DFT results

1. intermetallic Hf₂ZrAg (space group P4/mmm), keeping the Hf₂NbAg lattice: r²SCAN+rVV10 average DOS within approximately ±0.2 eV of the Fermi level 1.048 states/eV per atom, mean magnitude of the group velocity on the Fermi surface 3.824 10⁵ m/s
2. NbRuIrCo (space group Pmmm): SCAN average DOS within approximately ±0.2 eV of the Fermi level 0.760 states/eV per atom, mean magnitude of the group velocity on the Fermi surface 4.214 10⁵ m/s
3. calcium osmium arsenide CaOs₂As₂ (space group I4/mmm): SCAN average DOS within approximately ±0.2 eV of the Fermi level 0.317 states/eV per atom
4. yttrium copper manganese germanide YCuMnGe₂ (space group I4̄m2): r²SCAN+rVV10 average DOS within approximately ±0.2 eV of the Fermi level 0.396 states/eV per atom, degree of spin polarisation around EF -36.53 %, largest local magnetic moment (spin contribution) 3.621 μB
5. ordered ScAl₀.₂₅Ga₀.₇₅ (space group Cm), at 5 GPa: SG4 average DOS within approximately ±0.2 eV of the Fermi level 1.006 states/eV per atom
6. Mg3Pt2ZnSi2 (space group P3m1): PBEsol average DOS within approximately ±0.2 eV of the Fermi level 0.283 states/eV per atom, G_VRH 58.95 GPa, Young's modulus (Voigt–Reuss–Hill average) 150.9 GPa, second-order elastic constant C11 233.6 GPa, second-order elastic constant C12 116.8 GPa, second-order elastic constant C13 42.80 GPa
7. B2 VRu (space group Pm-3m): AM05+SOC average DOS within approximately ±0.2 eV of the Fermi level 1.666 states/eV per atom
8. intermetallic ZrPd₂Zn₃ (space group P4mm), keeping the TiPd₂Zn₃ lattice: r2SCAN average DOS within approximately ±0.2 eV of the Fermi level 0.570 states/eV per atom